Computed values

We ran r²SCAN+rVV10 on a Cl atom (bonded to 2 Ir of the surface) of reacted Cl2 (split into 2 × Cl (on Ir)) on 0.25 ML O(fcc)/Ir(111)-(2×2) (coverage 0.98 × 10¹⁴ cm⁻²) (remark: other products may be lower) and found that its bond length Cl-Ir (to the surface) is 2.45 Å and its height above the adsorbate-free surface's top heavy atom is 0.8 Å.